Computed values

* trigonal BAl2P2Sb (P3m1): hybrid DFT (HSE06) calculated Eg^dir 2.235 eV
* tetragonal AuNi2Si (P4/mmm): DFT (r2SCAN) DOS within ~0.2 eV of EF 0.709 states/eV per atom, mean carrier speed at the Fermi energy 3.368 10⁵ m/s, unscreened plasma energy averaged over polarisation directions 4.665 eV, Drude ħω_p (ab-plane component) 4.920 eV, free-carrier plasma energy in the c direction 4.108 eV, ρ0λ averaged over transport directions 9.379 10⁻¹⁶ Ω m²
* SnTiGe2Te2 (P4mm), -1.2% uniaxial strain along [001]: DFT-PBEsol (remark: without LO-TO splitting) ω_max(Γ) 221 cm-1
* cubic SnPtMg (F-43m): DFT (r2SCAN) DOS within ~0.2 eV of EF 0.411 states/eV per atom, mean carrier speed at the Fermi energy 10.03 10⁵ m/s, unscreened plasma energy averaged over polarisation directions 7.357 eV, ρ0λ averaged over transport directions 9.488 10⁻¹⁶ Ω m²
* cubic AlPtTa (F-43m): DFT (LDA) softest optical mode frequency at q = 0 (negative if unstable) 185.1 cm-1
* Hf2ZnN (R-3m): DFT (r2SCAN) bulk modulus B 153 GPa
* tetragonal ZnCu2Cl4 (I-42m): hybrid DFT (HSE06) calculated energy band gap 3.18 eV
* hexagonal MnCo4Fe (P6/mmm), +1.2% [0001] uniaxial strain: PBEsol+DMFT largest screened d-shell local moment in the paramagnetic phase 1.837 Bohr magnetons, maximum equal-time d-shell moment 2.734 Bohr magnetons, quasiparticle mass renormalization 2.185